Compound & System & Theory & Remark & E$_{seg}$,min (bulk interstitial reference in CuAl$_2$, negative = bound) [eV] \\
\hline
interstitial H in the coincidence interface of θ-CuAl$_2$(001), terminated by Al, with WC-type TaN(0001), terminated by N & one impurity atom per 1.08 nm², near-coincidence match of 3:15 surface cells, in-plane rotation 15°, misfit accommodated by straining TaN 0.1% and -3.7% & GGA-PBEsol & not checked against measurements; an idealized interface, with no sites tried inside the TaN & -0.53 \\